Simulation summary

- Y2Hf3C4P [No. 160], fixed Sc2Hf3C4P cell: DFT-PBEsol mean distance to the closest neighbouring atom 2.307 angstrom, Y-site bond distance averaged over the first neighbor shell 2.402 angstrom
- SnGeSb4S8 [No. 8], fixed SnGeSb4Se8 cell: DFT-PBEsol mean distance to the closest neighbouring atom 2.495 angstrom, S-site bond distance averaged over the first neighbor shell 2.789 angstrom
- t-ZrO2, uniaxially strained by -2.25% along [110], zero transverse strain: DFT-PBEsol mean distance to the closest neighbouring atom 2.067 angstrom, min. Zr–1NN distance 2.067 angstrom, maximum distance from Zr to its first-shell neighbors 2.067 angstrom
- InSbTe3, atomically thin sheet, fixed BiSbTe3 cell: DFT-PBEsol mean distance to the closest neighbouring atom 2.960 angstrom, vertical distance between the top and bottom atoms 7.048 angstrom, mean distance between the indium site and the 6 closest atoms 3.023 angstrom
- intermetallic Fe3CoPdNi [No. 38], uniaxially strained by +1.5% along [001], zero transverse strain: DFT-PBEsol mean distance to the closest neighbouring atom 2.497 angstrom, min. Pd–1NN distance 2.547 angstrom, maximum distance from Pd to its first-shell neighbors 2.614 angstrom
- In2Sb2SeTe5 [Cm], on the lattice of Bi2Sb2SeTe5: PBE+D3(BJ) mean distance to the closest neighbouring atom 2.937 angstrom, mean distance between the indium site and the 6 closest atoms 3.042 angstrom
- copper gold oxide CuAuO2 [No. 166], fixed CuInO2 cell: DFT-PBEsol mean distance to the closest neighbouring atom 1.911 angstrom, mean distance between the gold site and the 6 closest atoms 2.188 angstrom
- Hg2ZnSSe2 [No. 8], fixed Cd2ZnSSe2 cell: DFT-PBE mean distance to the closest neighbouring atom 2.468 angstrom, mean distance between the mercury site and the 4 closest atoms 2.646 angstrom
- SnGeSe2 [No. 6], +1.2% shear deformation between [001] and [010]: DFT-PBEsol mean distance to the closest neighbouring atom 2.698 angstrom, min. Se–1NN distance 2.620 angstrom, maximum distance from Se to its first-shell neighbors 3.245 angstrom
- scandium titanium oxide Sc3TiO6 [No. 189], fixed Y3TiO6 cell: DFT-r2SCAN mean distance to the closest neighbouring atom 2.062 angstrom, mean distance between the scandium site and the 5 closest atoms 2.247 angstrom
- Ga4Te2SeS [No. 156]: PBE+D3(BJ) mean distance to the closest neighbouring atom 2.502 angstrom, a-axis lattice constant 3.898 angstrom, unit cell dimension c 16.15 angstrom, mean distance between the gallium site and the 4 closest atoms 2.529 angstrom
- titanium zirconium tantalum silicide TiZr2TaSi4 [No. 25], uniaxially strained by +2.4% along [010], zero transverse strain: DFT-PBE mean distance to the closest neighbouring atom 2.668 angstrom, min. Si–1NN distance 2.618 angstrom, maximum distance from Si to its first-shell neighbors 3.122 angstrom
- Y2NiAlO6 [R-3], +2% biaxial strain in the (0001) plane, other dimensions held: DFT-PBEsol mean distance to the closest neighbouring atom 1.985 angstrom, min. Y–1NN distance 2.244 angstrom, maximum distance from Y to its first-shell neighbors 2.244 angstrom
- indium gallium oxide InGaO3 [No. 148], +1.12% shear deformation between [1-100] and [11-20]: DFT-PBE mean distance to the closest neighbouring atom 2.008 angstrom, min. Ga–1NN distance 1.975 angstrom, maximum distance from Ga to its first-shell neighbors 2.100 angstrom
- beta-FeB, (001) biaxial strain, ε_∥ = -2.25%, ε_⊥ = 0: DFT-PBE mean distance to the closest neighbouring atom 1.936 angstrom, min. Fe–1NN distance 2.104 angstrom, maximum distance from Fe to its first-shell neighbors 2.147 angstrom
- HfNbS4, sheet, -2% biaxial strain in its plane: DFT-PBEsol mean distance to the closest neighbouring atom 2.465 angstrom, vertical distance between the top and bottom atoms 3.073 angstrom, min. Nb–1NN distance 2.456 angstrom, maximum distance from Nb to its first-shell neighbors 2.464 angstrom